1. Hf4AuZn [Cmmm]: DFT-PBEsol min. optical phonon freq. at Γ (imag. as negative) 66.23 cm-1
2. antiperovskite HgMn$_3$N [Pm$\bar{3}$m, #221]: DFT (r2SCAN) (remark: not the ground state) min. optical phonon freq. at Γ (imag. as negative) 130.5 cm-1